Relaxed structures from a DFT study of an In dangling bond (backed by two As and one O) near the interface of Al2O3 on In-terminated InAs(001)

They can include metastable forms and reference structures, such as a clean host or a free molecule. Learned potentials proposed many of the starting structures, and made any amorphous part.

A reaction's end (Al62As40H3In48O104, charge +1), relaxed in r2SCAN:
257
Lattice="12.2171 0 0 0 12.2171 0 -0.1269 -0.2775 28.9809" pbc="T T T"
In 3.321 5.439 0.042
O 10.326 10.236 0.156
In 2.704 0.215 0.33
In 6.402 8.762 0.463
In 6.208 2.962 0.607
In 9.039 6.234 0.714
In 12.095 9.137 0.67
In 9.201 12.073 0.657
As 1.401 4.195 1.436
As 4.523 7.342 1.611
As 4.439 1.5 1.867
As 1.589 10.649 1.894
As 10.793 1.427 1.963
As 7.468 10.633 1.958
As 7.586 4.58 2.114
As 10.73 7.496 2.167
In 2.895 3.04 3.332
In 0.15 5.794 3.275
In 3.119 8.963 3.254
In 9.196 2.991 3.436
In 5.936 12.154 3.434
In 5.94 6.052 3.486
In 9.085 9.115 3.458
In 0.058 12.102 3.496
As 1.562 7.458 4.805
As 7.593 1.423 4.869
As 4.442 4.469 4.94
As 10.759 4.467 4.924
As 7.55 7.563 4.933
As 4.512 10.513 4.901
As 10.667 10.593 4.948
As 1.533 1.463 4.961
In 6.05 2.938 6.405
In 9.131 6 6.373
In -0.015 8.964 6.368
In 3.022 12.079 6.431
In 9.094 12.113 6.444
In 12.18 2.917 6.495
In 2.995 6.019 6.498
In 6.071 9.071 6.486
As 4.555 1.386 7.945
As 7.592 4.476 7.901
As 10.646 7.487 7.931
As 1.468 10.543 7.899
As 10.61 1.414 7.973
As 1.467 4.463 7.997
As 4.57 7.519 7.991
As 7.584 10.6 8
In 3.044 9.095 9.447
In 12.144 12.056 9.432
In 6.062 -0.091 9.545
In 3.006 2.904 9.467
In 9.074 2.958 9.474
In 12.098 5.928 9.513
In 6.081 5.951 9.505
In 9.111 9.012 9.466
As 1.515 7.49 10.851
As 1.433 1.384 10.967
As 4.553 4.378 11
As 7.605 7.482 11.021
As 4.501 10.619 11.042
As 10.636 10.552 10.965
As 7.575 1.475 11.05
As 10.58 4.4 11.087
In 2.971 5.952 12.397
In 0.041 9.011 12.363
In 9.121 -0.11 12.479
In 6.03 9.011 12.504
In 2.97 -0.032 12.563
In 12.111 2.812 12.573
In 9.112 5.994 12.63
In 6.025 2.916 12.663
As 4.389 7.506 13.915
As 10.84 7.513 13.905
As 7.5 10.666 13.928
As 1.448 4.432 13.965
As 1.413 10.585 13.972
As 10.661 1.233 14.192
As 4.465 1.391 14.223
As 7.472 4.539 14.206
In 9.209 9.16 15.155
In 8.781 2.596 15.379
In 3.181 3.283 15.527
In 0.001 5.937 15.521
In 2.924 9.142 15.516
In 5.723 5.995 15.636
H 8.224 7.718 15.64
In 12.002 11.674 15.725
In 5.892 11.871 15.712
O 7.203 1.327 16.002
O 4.729 10.086 16.119
O 10.996 9.903 16.262
O 4.002 5.005 16.513
O 10.85 5.111 16.714
O 6.368 7.534 16.933
O 1.373 6.693 16.995
O 3.753 7.699 17.141
O 1.178 0.065 17.223
Al 5.147 8.756 17.211
O 8.276 9.817 17.248
O 2.369 2.609 17.335
O 8.926 2.673 17.426
O 1.732 9.621 17.475
Al 3.021 6.09 17.582
O 9.733 7.731 17.586
Al 7.942 8.075 17.565
Al 9.776 5.95 17.721
Al 7.245 1.355 17.77
O 11.445 1.768 17.791
O 8.124 5.342 17.824
Al 10.739 9.19 17.848
O 5.996 0.074 17.934
Al 0.914 1.674 17.926
Al 1.325 8.064 18.125
O 8.645 0.462 18.444
Al 1.841 11.136 18.385
Al 8.653 10.953 18.517
Al 8.195 3.781 18.571
O 5.686 9.617 18.605
Al 9.966 1.753 18.707
O 6.704 2.789 18.727
O 10.414 10.659 18.793
O 11.994 8.454 18.915
O 3.407 11.465 18.938
Al 2.917 3.127 18.956
O 2.593 4.865 18.957
Al 5.086 11.233 18.985
O 2.411 7.345 19.314
O 7.559 7.714 19.301
O 5.478 5.125 19.422
O 10.022 5.891 19.461
O 1.58 2.116 19.593
O 9.182 3.046 19.866
Al 6.364 6.502 19.852
O 8.023 10.226 19.947
O 0.763 11.522 19.876
Al 5.765 3.537 20.032
O 4.209 2.627 20.081
Al 11.171 11.514 20.142
Al 6.56 9.156 20.181
O 10.591 0.938 20.309
Al 1.933 5.696 20.425
O 0.221 6.181 20.351
O 5.261 7.815 20.359
O 11.534 3.39 20.463
Al 11.12 5.036 20.516
Al 3.55 7.905 20.537
Al 11.63 7.823 20.565
Al 9.053 6.616 20.807
O 5.533 10.783 20.759
Al 0.817 2.793 21.031
O 9.884 8.16 20.953
O 7.454 6.046 21.19
O 2.964 9.403 21.249
Al 1.515 -0.066 21.408
Al 10.073 2.398 21.357
Al 8.92 9.735 21.416
O 3.088 6.512 21.51
O 10.597 10.538 21.516
O 3.272 0.073 21.626
Al 4.201 1.634 21.633
O 6.658 3.568 21.568
O 1.697 4.227 21.577
O 5.897 1.065 21.658
O 10.095 5.516 21.853
O 7.339 8.811 21.917
Al 4.072 10.649 21.905
O 0.284 8.278 21.978
O 0.814 1.397 22.1
Al 6.58 11.714 22.235
O 8.267 11.159 22.345
O 8.745 1.684 22.351
Al 1.655 9.332 22.535
O 0.834 10.93 22.468
Al 7.039 2.155 22.597
Al 7.06 5.122 22.651
O 3.797 2.689 22.928
O 10.971 2.976 22.914
O 5.262 5.157 23.006
Al 4.024 6.41 22.974
Al 11.407 10.772 23.089
O 4.81 7.923 23.224
O 5.345 10.897 23.165
Al 8.961 0.202 23.431
Al 1.481 4.576 23.354
O 0.107 5.612 23.428
Al 6.528 8.191 23.368
O 10.834 0.222 23.507
O 8.427 4.346 23.508
Al 12.057 1.697 23.637
Al 10.429 4.966 23.561
O 2.99 10.372 23.613
O 7.138 0.56 23.782
Al -0.022 7.446 23.759
Al 4.763 3.713 23.908
O 7.213 6.625 23.875
O 1.74 8.219 23.88
O 2.821 5.574 24.045
O 6.306 2.817 24.176
O 10.438 6.762 24.247
O 11.461 9.39 24.18
O 1.056 3.133 24.276
Al 4.25 11.287 24.438
O 6.645 9.072 24.989
O 8.931 11.363 24.959
O 4.473 0.662 25.054
Al 8.341 3.596 25.09
Al 2.659 9.16 25.083
O 0.644 0.869 25.226
Al 6.472 1.257 25.322
O 10.079 4.115 25.299
O 4.461 4.486 25.554
Al 7.208 6.272 25.597
Al 7.526 10.468 25.601
Al 3.378 5.935 25.73
O 0.244 7.512 25.711
O 3.551 7.736 25.801
O 4.227 10.125 25.774
O 8.174 1.993 25.892
Al 1.313 2.429 25.865
Al 11.935 9.284 25.907
Al 10.536 6.905 25.977
O 1.421 10.119 26.023
O 7.193 4.544 26.113
Al 5.211 8.422 26.143
O 6.448 11.729 26.228
O 8.771 6.65 26.352
O 11.388 10.924 26.439
Al 0.702 11.762 26.42
O 5.846 6.839 26.478
Al 9.739 11.335 26.527
Al 4.086 1.355 26.631
O 5.639 2.193 26.733
O 2.76 2.364 26.746
Al 5.623 3.98 26.766
Al 10.915 4.033 26.826
O 10.569 8.448 26.899
O 0.146 3.066 26.998
O 2.271 5.658 27.084
O 11.397 5.706 27.086
O 8.488 10.133 27.057
Al 5.116 10.954 27.11
H 8.732 6.153 27.212
Al 0.746 6.615 27.197
Al 8.747 1.864 27.595
O 4.037 -0.064 27.741
O 9.682 0.373 27.702
O 5.556 9.373 27.693
O 0.968 0.345 28.002
O 9.996 3.048 27.962
Al 9.288 8.921 28.036
H 9 5.174 28.16
O 5.037 4.231 28.407
O 0.922 7.7 28.49
In 11.904 2.023 28.788
O 8.161 7.814 28.826
O 7.614 1.513 28.865

A reaction's end (Al62As40H3In48O104, charge +1), relaxed in r2SCAN:
257
Lattice="12.2171 0 0 0 12.2171 0 -0.1269 -0.2775 28.9809" pbc="T T T"
In 3.34 5.54 0.012
O 10.166 10.035 -0.001
In 2.804 0.056 0.363
In 11.966 9.019 0.448
In 6.318 8.822 0.525
In 6.125 3.02 0.62
In 9.303 11.854 0.616
In 8.904 6.282 0.782
As 1.49 4.26 1.47
As 4.479 7.364 1.661
As 10.78 1.402 1.836
As 1.46 10.544 1.789
As 4.426 1.483 1.887
As 7.454 10.662 1.992
As 7.525 4.57 2.165
As 10.696 7.506 2.159
In 3.013 8.97 3.243
In 0.077 5.815 3.296
In 9.18 2.944 3.389
In 2.906 3.012 3.371
In 0.032 12.094 3.423
In 5.902 6.068 3.529
In 9.065 9.115 3.462
In 5.933 12.172 3.465
As 1.529 7.44 4.825
As 1.496 1.43 4.938
As 7.593 1.425 4.888
As 10.724 4.42 4.907
As 7.536 7.568 4.949
As 4.469 10.504 4.871
As 10.658 10.605 4.931
As 4.423 4.465 4.972
In 6.046 2.939 6.422
In 9.113 5.981 6.365
In 12.174 8.969 6.366
In 3 12.066 6.421
In 12.162 2.892 6.487
In 2.966 6.011 6.522
In 6.033 9.076 6.477
In 9.091 12.103 6.451
As 4.536 1.375 7.936
As 7.583 4.475 7.915
As 10.626 7.476 7.922
As 1.451 10.537 7.901
As 10.597 1.406 7.984
As 1.438 4.443 7.999
As 4.552 7.517 7.995
As 7.561 10.595 7.992
In 12.133 12.049 9.439
In 2.992 2.894 9.466
In 9.065 2.953 9.486
In 12.078 5.923 9.513
In 6.068 5.953 9.512
In 9.088 9.002 9.458
In 3.029 9.093 9.452
In 6.046 12.123 9.542
As 1.501 7.483 10.85
As 1.423 1.377 10.972
As 4.539 4.372 10.996
As 7.593 7.479 11.027
As 10.619 10.54 10.959
As 4.489 10.616 11.045
As 7.56 1.468 11.051
As 10.568 4.399 11.095
In 2.964 5.95 12.397
In 0.03 9.007 12.363
In 9.11 -0.119 12.477
In 6.022 9.012 12.509
In 2.96 -0.037 12.57
In 12.104 2.81 12.577
In 9.102 5.993 12.639
In 6.013 2.914 12.664
As 4.386 7.501 13.917
As 10.832 7.513 13.91
As 7.492 10.664 13.935
As 1.445 4.43 13.965
As 1.405 10.577 13.977
As 10.652 1.226 14.188
As 4.455 1.391 14.226
As 7.461 4.537 14.208
In 9.201 9.159 15.164
In 8.771 2.59 15.372
In 3.179 3.289 15.532
In 0.004 5.94 15.52
In 2.923 9.136 15.52
In 5.721 5.998 15.65
H 8.219 7.715 15.639
In 11.997 11.675 15.73
In 5.883 11.873 15.716
O 7.195 1.325 16.004
O 4.726 10.088 16.123
O 10.989 9.907 16.269
O 3.999 5.009 16.521
O 10.859 5.11 16.717
O 6.37 7.539 16.94
O 1.372 6.7 16.993
O 3.758 7.701 17.134
O 1.182 0.065 17.222
Al 5.149 8.761 17.217
O 2.367 2.611 17.337
O 8.277 9.812 17.26
O 8.923 2.669 17.419
O 1.731 9.621 17.476
Al 3.019 6.098 17.591
O 9.733 7.73 17.585
Al 7.942 8.07 17.579
Al 9.776 5.949 17.713
Al 7.241 1.355 17.772
O 11.443 1.758 17.779
O 8.127 5.339 17.804
O 5.993 0.074 17.94
Al 0.913 1.673 17.924
Al 10.734 9.192 17.855
Al 1.318 8.067 18.127
O 8.642 0.461 18.447
Al 1.842 11.135 18.386
Al 8.65 10.953 18.526
Al 8.194 3.782 18.561
O 5.689 9.62 18.613
Al 9.966 1.751 18.699
O 6.701 2.793 18.723
O 10.41 10.659 18.804
O 11.991 8.458 18.922
O 3.406 11.466 18.94
Al 2.914 3.128 18.958
O 2.59 4.866 18.959
Al 5.085 11.234 18.993
O 2.418 7.348 19.303
O 7.564 7.706 19.316
O 5.488 5.134 19.423
O 10.01 5.891 19.455
O 1.577 2.113 19.592
O 9.182 3.044 19.855
Al 6.361 6.508 19.881
O 0.764 11.52 19.878
Al 5.77 3.546 20.034
O 8.02 10.224 19.955
O 4.207 2.642 20.086
Al 6.557 9.16 20.197
Al 11.173 11.512 20.151
O 10.599 0.94 20.303
O 0.223 6.186 20.341
O 11.536 3.4 20.435
Al 1.929 5.691 20.427
O 5.258 7.823 20.361
Al 11.118 5.045 20.504
Al 3.546 7.913 20.535
Al 11.63 7.827 20.573
Al 9.049 6.63 20.8
O 5.534 10.785 20.769
O 9.885 8.17 20.949
Al 0.807 2.793 21.027
O 7.453 6.078 21.228
O 2.963 9.414 21.243
Al 10.08 2.403 21.342
Al 1.524 -0.066 21.405
Al 8.917 9.739 21.427
O 3.078 6.516 21.502
O 10.596 10.542 21.532
O 3.279 0.084 21.627
O 5.905 1.086 21.637
Al 4.206 1.647 21.634
O 6.673 3.59 21.561
O 1.7 4.217 21.579
O 10.111 5.542 21.846
O 7.343 8.812 21.938
Al 4.073 10.654 21.92
O 0.284 8.276 21.986
O 0.831 1.4 22.101
Al 6.577 11.733 22.226
O 8.759 1.694 22.344
O 8.262 11.174 22.34
Al 1.654 9.334 22.525
O 0.837 10.932 22.467
Al 7.055 2.175 22.573
Al 7.076 5.157 22.693
O 3.821 2.696 22.944
O 10.999 2.973 22.882
O 5.271 5.18 22.98
Al 4.022 6.418 22.959
Al 11.414 10.77 23.102
O 4.816 7.926 23.19
O 5.342 10.941 23.173
Al 8.966 0.215 23.427
Al 1.487 4.562 23.357
O 0.121 5.605 23.41
Al 6.535 8.16 23.388
O 10.848 0.228 23.505
O 8.463 4.359 23.481
Al 10.431 4.971 23.547
Al 12.061 1.687 23.626
O 2.997 10.388 23.61
O 7.13 0.582 23.761
Al 0.013 7.422 23.783
Al 4.788 3.746 23.899
O 1.786 8.216 23.855
O 2.835 5.559 24.035
O 7.232 6.623 23.97
O 6.349 2.871 24.163
O 11.487 9.386 24.197
O 1.031 3.139 24.314
O 10.461 6.73 24.289
Al 4.243 11.319 24.445
O 8.95 11.367 24.934
O 6.595 9.087 24.973
O 4.477 0.693 25.073
Al 8.317 3.612 25.061
Al 2.693 9.159 25.067
O 0.682 0.837 25.221
Al 6.449 1.282 25.29
O 10.083 4.083 25.258
O 4.519 4.525 25.539
Al 7.517 10.478 25.522
Al 3.408 5.939 25.708
O 0.348 7.493 25.687
O 8.152 1.987 25.834
Al 7.354 6.407 25.76
O 3.585 7.738 25.792
O 4.227 10.156 25.78
Al 1.295 2.396 25.88
Al 12.001 9.264 25.908
Al 10.486 6.903 26.019
O 1.458 10.107 26.033
O 7.299 4.62 26.156
Al 5.23 8.428 26.175
O 6.477 11.749 26.208
Al 0.732 11.745 26.431
O 5.878 6.861 26.548
O 8.783 7.106 26.504
O 11.416 10.915 26.457
Al 9.737 11.221 26.522
Al 4.093 1.413 26.651
O 5.641 2.265 26.693
O 2.731 2.387 26.781
Al 10.937 3.996 26.75
Al 5.69 4.065 26.759
O 8.482 9.989 26.914
O 0.042 2.908 27.033
O 2.296 5.615 27.044
O 11.424 5.649 27.029
O 10.777 8.415 26.988
Al 5.144 10.987 27.094
Al 0.77 6.568 27.156
Al 8.602 1.751 27.535
O 9.54 0.287 27.665
O 5.538 9.41 27.717
O 4.096 -0.02 27.755
Al 9.123 8.584 27.759
O 9.767 3.134 27.862
O 1.085 0.297 28.019
H 9.3 3.894 28.312
H 9.124 5.23 28.263
O 5.042 4.289 28.389
O 0.979 7.506 28.562
O 7.51 1.628 28.836
O 8.02 7.791 28.943
In 0.123 2.018 28.959

A reaction's end (Al62As40H3In48O104, charge +1), relaxed in r2SCAN:
257
Lattice="12.2171 0 0 0 12.2171 0 -0.1269 -0.2775 28.9809" pbc="T T T"
In 3.287 5.445 0.011
O 10.108 10.038 0.024
In 2.7 0.175 0.325
In 11.961 9.108 0.396
In 6.13 2.893 0.475
In 6.281 8.766 0.501
In 9.176 11.895 0.595
In 8.865 6.366 1.054
As 1.391 4.18 1.426
As 4.443 7.309 1.632
As 1.474 10.572 1.765
As 10.731 1.324 1.895
As 4.416 1.48 1.859
As 7.411 10.604 1.984
As 7.504 4.464 2.082
As 10.801 7.553 2.173
In 3.008 8.954 3.207
In 2.872 3.014 3.324
In 0.131 5.759 3.27
In 9.188 2.909 3.391
In 0.042 12.058 3.433
In 5.905 12.144 3.444
In 5.897 6.018 3.472
In 9.072 9.124 3.467
As 1.526 7.431 4.808
As 1.5 1.421 4.925
As 7.567 1.405 4.871
As 4.416 4.439 4.939
As 10.717 4.423 4.884
As 7.53 7.53 4.902
As 4.446 10.485 4.859
As 10.659 10.59 4.949
In 6.029 2.919 6.41
In 9.107 5.967 6.354
In 12.174 8.94 6.369
In 6.03 9.05 6.441
In 2.992 12.055 6.417
In 9.075 12.098 6.445
In 12.156 2.887 6.464
In 2.977 6.004 6.496
As 4.527 1.361 7.934
As 7.574 4.459 7.899
As 10.617 7.457 7.92
As 1.444 10.523 7.896
As 10.594 1.4 7.968
As 1.441 4.435 7.975
As 4.555 7.505 7.981
As 7.551 10.571 7.971
In 3.031 9.082 9.441
In 12.127 12.042 9.43
In 2.985 2.888 9.458
In 9.062 2.943 9.474
In 6.067 5.942 9.503
In 12.083 5.907 9.501
In 9.084 8.993 9.451
In 6.045 12.105 9.53
As 1.502 7.472 10.841
As 1.418 1.369 10.966
As 7.56 1.454 11.04
As 4.536 4.364 10.99
As 7.59 7.47 11.021
As 10.615 10.532 10.953
As 4.488 10.604 11.039
As 10.569 4.387 11.085
In 2.965 5.943 12.395
In 0.03 8.998 12.354
In 6.023 9.006 12.508
In 9.11 12.091 12.476
In 2.961 -0.043 12.563
In 12.102 2.802 12.576
In 9.105 5.986 12.63
In 6.015 2.905 12.654
As 4.386 7.496 13.917
As 10.834 7.506 13.905
As 7.492 10.659 13.936
As 1.444 4.424 13.965
As 1.408 10.568 13.97
As 10.652 1.219 14.189
As 4.458 1.384 14.22
As 7.464 4.528 14.2
In 9.204 9.152 15.163
In 8.773 2.587 15.377
In 3.185 3.285 15.529
In 0.005 5.939 15.522
In 2.927 9.135 15.522
In 5.732 5.998 15.645
H 8.224 7.71 15.639
In 12.004 11.667 15.726
In 5.886 11.873 15.721
O 7.195 1.326 16.009
O 4.731 10.085 16.125
O 10.992 9.9 16.266
O 4.007 5.008 16.513
O 10.87 5.111 16.729
O 6.375 7.539 16.939
O 1.379 6.702 16.99
O 3.763 7.7 17.143
O 1.179 0.068 17.224
Al 5.154 8.76 17.221
O 2.379 2.611 17.338
O 8.284 9.808 17.265
O 8.923 2.668 17.425
O 1.734 9.624 17.475
Al 3.025 6.095 17.581
O 9.736 7.727 17.591
Al 7.945 8.067 17.586
Al 9.783 5.947 17.725
Al 7.246 1.357 17.778
O 11.449 1.776 17.791
O 8.133 5.338 17.807
O 5.996 0.076 17.944
Al 0.919 1.679 17.925
Al 10.733 9.191 17.854
Al 1.322 8.068 18.126
O 8.647 0.461 18.449
Al 1.843 11.139 18.387
Al 8.655 10.953 18.529
Al 8.198 3.784 18.568
O 5.692 9.622 18.616
Al 9.97 1.754 18.707
O 6.707 2.791 18.738
O 10.416 10.661 18.802
O 11.993 8.457 18.918
O 3.409 11.469 18.939
Al 2.926 3.132 18.96
O 2.601 4.871 18.955
Al 5.087 11.236 18.998
O 2.412 7.355 19.313
O 7.565 7.707 19.322
O 5.5 5.13 19.438
O 10.011 5.889 19.469
O 1.585 2.122 19.591
O 9.189 3.048 19.862
Al 6.364 6.51 19.893
O 0.769 11.524 19.881
O 8.025 10.227 19.96
O 4.215 2.641 20.094
Al 5.78 3.543 20.052
Al 6.561 9.164 20.201
Al 11.176 11.516 20.15
O 10.599 0.942 20.309
O 0.222 6.183 20.343
Al 1.935 5.701 20.421
O 5.26 7.827 20.365
O 11.536 3.398 20.47
Al 11.118 5.044 20.522
Al 3.549 7.918 20.54
Al 11.633 7.826 20.569
Al 9.053 6.629 20.816
O 5.537 10.791 20.774
Al 0.821 2.797 21.027
O 9.889 8.17 20.956
O 7.454 6.081 21.241
O 2.969 9.419 21.25
Al 1.526 -0.062 21.41
Al 10.082 2.403 21.357
Al 8.922 9.741 21.431
O 3.086 6.518 21.505
O 10.6 10.543 21.529
O 3.283 0.088 21.632
Al 4.213 1.648 21.645
O 6.675 3.588 21.586
O 1.708 4.227 21.572
O 5.913 1.09 21.665
O 10.105 5.537 21.862
O 7.346 8.816 21.939
Al 4.078 10.658 21.93
O 0.292 8.276 21.979
O 0.824 1.403 22.098
Al 6.588 11.738 22.238
O 8.759 1.688 22.35
O 8.269 11.174 22.354
Al 1.655 9.336 22.525
O 0.842 10.934 22.471
Al 7.062 2.179 22.608
Al 7.08 5.157 22.706
O 3.828 2.701 22.949
O 10.979 2.98 22.919
O 5.276 5.182 23.001
Al 4.027 6.42 22.964
Al 11.416 10.772 23.099
O 4.818 7.93 23.193
O 5.355 10.941 23.181
Al 1.487 4.578 23.347
Al 8.975 0.213 23.442
O 0.114 5.614 23.414
Al 6.534 8.171 23.388
O 10.85 0.225 23.509
O 8.457 4.354 23.506
Al 12.066 1.699 23.635
Al 10.427 4.97 23.568
O 3.009 10.399 23.615
O 7.15 0.59 23.795
Al -0.001 7.432 23.779
Al 4.79 3.745 23.914
O 1.774 8.231 23.868
O 2.828 5.575 24.033
O 7.237 6.636 23.972
O 6.347 2.868 24.203
O 11.484 9.376 24.182
O 1.061 3.14 24.278
O 10.448 6.74 24.29
Al 4.258 11.328 24.452
O 6.592 9.092 24.977
O 8.944 11.36 24.953
O 4.507 0.703 25.075
Al 8.328 3.629 25.1
Al 2.692 9.175 25.07
O 0.669 0.869 25.216
Al 6.492 1.287 25.34
O 10.07 4.136 25.311
O 4.502 4.537 25.547
Al 7.506 10.484 25.538
Al 3.378 5.948 25.712
O 0.319 7.486 25.692
Al 7.343 6.421 25.754
O 3.58 7.745 25.791
O 4.226 10.163 25.786
O 8.177 2.019 25.9
Al 1.322 2.432 25.863
Al 11.999 9.269 25.895
Al 10.494 6.913 26.021
O 1.451 10.124 26.024
O 7.277 4.64 26.163
Al 5.221 8.439 26.174
O 6.471 11.75 26.238
O 11.409 10.91 26.426
Al 0.707 11.767 26.412
O 8.784 7.07 26.538
Al 9.732 11.204 26.538
Al 4.104 1.41 26.642
O 5.886 6.884 26.566
O 2.768 2.405 26.746
O 5.657 2.265 26.754
Al 10.92 4.011 26.819
Al 5.674 4.08 26.762
O 8.458 9.981 26.934
O 0.14 3.042 26.998
O 10.752 8.444 26.977
O 2.271 5.628 27.051
O 11.375 5.691 27.099
Al 5.125 10.991 27.115
Al 0.745 6.577 27.178
Al 8.751 1.813 27.591
O 9.611 0.277 27.678
O 5.527 9.411 27.723
O 4.062 -0.013 27.751
Al 9.116 8.584 27.783
H 8.823 5.53 27.887
O 0.978 0.35 27.992
O 9.975 3.042 27.962
H 8.965 4.863 28.238
O 5.032 4.276 28.397
O 0.964 7.571 28.543
O 7.592 1.496 28.843
In 11.936 2.03 28.817
O 8.019 7.718 28.953
